Computed values

* 1T-VSeS (space group P3m1): r2SCAN+rVV10 CIE 1976 lightness 73, a* coordinate in CIELAB color space -1, colour coordinate b* 14, CIELAB chroma C* 14